First-principles data

Q: What does r2SCAN+DMFT at 600 K with a fixed double counting, paramagnetic give for monoclinic FeMnSi₂ (P2₁, No. 4) (double counting: fixed, kelvin: 600)?
A: The paramagnetic DMFT band gap is 0.0 eV.

Q: What does r2SCAN+DMFT at 600 K with a fixed double counting, paramagnetic give for orthorhombic AlCo₂Lu₂ (Immm, No. 71) (double counting: fixed, kelvin: 600)?
A: The paramagnetic DMFT band gap is 0.0 eV, the effective mass enhancement from dynamical mean-field theory is 1.22 and the maximum persistent local magnetic moment along one axis in the paramagnetic state (DMFT) is 0.15 μ_B.